## ZnCo2W (P4/mmm), under biaxial strain of -1.6% in the (001) plane
r2SCAN results
lattice constant a: 2.659 Å
unit-cell parameter c: 6.780 Å
D_calc: 12.72 g/cm³
nearest-neighbor distance averaged over all atoms: 2.511 Å
shortest Zn–X distance (X in the first shell): 2.489 Å
largest Zn–ligand distance in the first coordination shell: 2.659 Å

## CoZrLiSi (P42/mmc)
r2SCAN results
cell volume per atom: 13.5 Å3/atom

## PtWS3Te (P3m1)
LDA results
N(E) within ~0.2 eV of EF: 0.457 states/eV per atom

## Ba3FeSn2O9 (P-3m1), at 2.5 GPa
PBEsol+SOC results
remark: doubtful: the smearing may have much effect on the result
maximum spin magnetic moment on a single atom: 3.194 μ_B

## C4Br6 (C2/m)
HSE06+D3(BJ) results
remark: doubtful: it includes the strain energy of another functional's geometry
heat of formation: 0.28 eV per atom

## Pt3Ag5 (Cmmm)
PBEsol results
cell volume per atom: 15.9 Å3/atom

## Bi2FeBa7O2 (I4/mmm)
TASK results
maximum spin magnetic moment on a single atom: 3.556 μ_B

## TiGeSeTe3 (Cmc21), in the ZrGeSeTe3 lattice
r2SCAN+D3(BJ) results
nearest-neighbor distance averaged over all atoms: 2.628 Å
average Ti-site bond length (8 nearest neighbors): 2.856 Å

## InCo3Fe2 (C2/m)
PBEsol results
heat of formation: 0.12 eV per atom

## MoSi2-type AlCr2, uniaxial [100] strain of +1%
r2SCAN results
N(E) within ~0.2 eV of EF: 0.785 states/eV per atom
average electron speed at the Fermi level: 2.987 10⁵ m/s
energy difference ΔE with respect to the unstrained lattice: 1.165 meV/atom
stress along the uniaxial loading direction (positive for tension): 2.970 GPa

## Ni7FeB4 (Cmm2), shear strain of +4.5% between the [001] and [010] directions
HSE12 results
net magnetic moment μ: 0.41 μB per atom

## C2H8CoN2O4Te2 (P21/c), at 8 gigapascals
r2SCAN+rVV10 results
electron effective mass: 0.87 m_e